DFT results

Crystal	System	Method	Remark	Result
missing oxygen atom in amorphous In-Ga oxide with an In-to-Ga atomic ratio of 1:2	180-atom sample no. 4, Fermi level at the conduction band minimum, against ½O2	HISS	a learned potential made the glass; not checked against measurements	site-minimum formation energy, charge +2 3.16 eV
H_i in a-In-Ti-O (In:Ti = 5:1)	155-atom sample no. 4, Fermi level at the conduction band minimum, against ½H2	DD-PBE0	a learned potential made the glass; not checked against measurements; includes a lasting rearrangement of the glass	minimum formation energy across sites in the -1 charge state (O–H configuration with two electrons trapped nearby) -0.09 eV
interstitial hydrogen in amorphous indium tin zinc oxide (In:Sn:Zn = 3:1:2)	145-atom sample no. 2, Fermi level at the conduction band minimum, against ½H2	r²SCAN	a learned potential made the glass; not checked against measurements; includes a lasting rearrangement of the glass	minimum formation energy across sites in the -1 charge state (O–H configuration with two electrons trapped nearby) 0.33 eV